Calculated properties

LDA run on La₂NaSSe₃Tl [No. 6] (remark: doubtful: it includes the strain energy of another functional's geometry) finished: ΔH_mix relative to NaLa₂TlSe₄ (P2/m) and NaLa₂TlS₄ (P2/m) = -1.190 meV/atom